First-principles data

formula  space group  system  functional  remark  result
TaSn  Cmmm  -  r²SCAN+D3(BJ)  -  density of states within about 0.4 eV of the Fermi level 0.484 states/eV per atom
Ta2InC  R3m  -  HSE06  -  volume 15.4 Å³ per atom
ZrP2O6F2  P-3m1  (0001) in-plane biaxial strain of +1%  HSE06+D3(BJ)  -  lowest optical phonon at the zone centre (negative if imaginary) 52.45 cm⁻¹
In4N2PAs  I-4  -  PET-OMat-S (machine-learned potential)  -  volume 21.2 Å³ per atom
Nb3Ru2Cu  P4/mmm  -  PBEsol  -  density of states within about 0.2 eV of the Fermi level 0.950 states/eV per atom; Drude plasma energy (mean over directions) 4.797 eV; Drude plasma energy (in the basal plane) 5.034 eV; Drude plasma energy (along c) 4.286 eV; resistivity times mean free path, ρλ (mean over directions) 8.583 10⁻¹⁶ Ω m²; resistivity times mean free path, ρλ (in the basal plane) 7.846 10⁻¹⁶ Ω m²
Cs2MoO2S2  C2/c  -3.6% biaxial strain parallel to (001), zero out-of-plane strain  PBEsol  -  static permittivity 6.1
Hf2Ti3N4  P-3m1  -  PBEsol  -  lowest optical phonon at the zone centre (negative if imaginary) 72.75 cm⁻¹; resistivity from phonons at 300 K (in the basal plane) 51.33 μΩ cm; resistivity from phonons at 300 K (along c) 30.72 μΩ cm; electron-phonon coupling constant λ 0.502; electrons' mean free path at 300 K 3.590 nm
Ca6HfS8  Fm-3m  -  r²SCAN  -  mean electronic relative permittivity 4.657; long-wavelength refractive index (mean over directions) 2.158; birefringence (extraordinary less ordinary index) 0.000
Hf2FeCu  Fm-3m  -  HLE17  -  net moment 0.05 μB per atom
SrCaSb2O4Cl2  Amm2  -  MACE-MPA-0+D3(BJ) (machine-learned potential)  -  volume 18.1 Å³ per atom
Rb2Ra2O3  C2/m  -  HSE06  -  energy of formation -1.68 eV per atom
W8Al3B  P422  -  MACE-MPA-0 (machine-learned potential)  -  energy of formation 0.04 eV per atom
InGa2PBi2  P3m1  -  PBEsol  -  volume 29.5 Å³ per atom
TiSi2-type titanium digermanide  -  (001) in-plane biaxial strain of -0.5%  HSE06  without LO-TO splitting  top optical phonon 324 cm⁻¹
ordered Ga0.5Al0.5Te0.125Se0.875  P3m1  uniaxially strained by -2% along [11-20]  rVV10  -  lowest optical phonon at the zone centre (negative if imaginary) 12.72 cm⁻¹
AgInC4N4  P-43m  at a pressure of 1.5 GPa  LDA  without LO-TO splitting  top optical phonon 2280 cm⁻¹
ordered TiSi0.5Ge1.5  P3m1  -  optPBE-vdW  -  energy of formation 0.30 eV per atom
NbMn4Al  F-43m  -  PBEsol  -  elastic constant C44 89.06 GPa; largest spin moment on one atom 0.616 μB; Poisson's ratio (Hill average) 0.345; longitudinal speed of sound in a polycrystal 6.641 km/s; transverse speed of sound in a polycrystal 3.227 km/s; elastic Debye temperature 468.3 K
Sc2Te2Se  Cc  -  PBEsol  -  energy of formation -1.33 eV per atom
Sr2PtCu  R3m  on the lattice of Sr2NiCu  r²SCAN  -  lowest optical phonon at the zone centre (negative if imaginary) 79.32 cm⁻¹
Li2SrO2  P-3m1  -  PBEsol+D3  -  bulk modulus 90 GPa
K2LiAs  R3m  -  optB88-vdW  doubtful: it relaxed to a cell whose proportions differ from the given one's by over 8%  elastic constant C13 7.64 GPa; elastic constant C33 14.18 GPa; elastic constant C44 10.95 GPa; Poisson's ratio (Hill average) 0.212; longitudinal speed of sound in a polycrystal 3.575 km/s; transverse speed of sound in a polycrystal 2.162 km/s
ordered Mg0.5Zn0.5Hf1.5Zr0.5  I4/mmm  -  r²SCAN  -  volume 21.2 Å³ per atom
RbYS2  P63/mmc  +2.25% biaxial strain parallel to (10-10), zero out-of-plane strain  PET-OMat-S (machine-learned potential)  -  energy relative to the unstrained cell 8.172 meV/atom; mean in-plane stress, positive in tension 2.003 GPa
SrMgIn2  Fm-3m  -  HSE06  -  volume 27.8 Å³ per atom
KYSe2  R3m  -  PBEsol  -  lowest optical phonon at the zone centre (negative if imaginary) 91.48 cm⁻¹; mean electronic relative permittivity 5.645; mean lattice thermal conductivity at 300 K 3.868 W/(m K); lattice thermal conductivity across the c axis at 300 K 5.002 W/(m K); lattice thermal conductivity along the c axis at 300 K 1.599 W/(m K); mean lattice thermal conductivity at 300 K with a single isotope of each element 3.940 W/(m K)
PbCd2SeTe2  Cm  uniaxially strained by +1.5% along [010]  PET-OMAD-S (machine-learned potential)  -  energy relative to the unstrained cell 0.698 meV/atom; uniaxial stress, positive in tension 0.427 GPa
Mg3BN3 (magnesium boron nitride)  P4/mmm  -3% biaxial strain parallel to (001), zero out-of-plane strain  PET-MAD-S 1.6 (machine-learned potential)  -  energy relative to the unstrained cell 19.76 meV/atom; mean in-plane stress, positive in tension -10.64 GPa
Be4TeS3  Pm  -  rVV10  -  energy of formation -0.80 eV per atom
PtNO2F6  Cmmm  at a pressure of 4.5 GPa  r²SCAN+D3(BJ)  -  lattice constant b 6.695 Å; lattice constant c 5.396 Å; density 5.248 g/cm³; mean distance to the nearest neighbour 1.654 Å; shortest distance from F to its first shell of neighbours 1.876 Å; longest distance from F to its first shell of neighbours 1.893 Å
Li2CuGaF6  C2/m  -  r²SCAN  without LO-TO splitting  top optical phonon 574 cm⁻¹
RbK2LaBr6  R3  -  PBEsol  -  lowest optical phonon at the zone centre (negative if imaginary) 34.40 cm⁻¹; mean electronic relative permittivity 2.728; long-wavelength refractive index (mean over directions) 1.652; birefringence (extraordinary less ordinary index) -0.002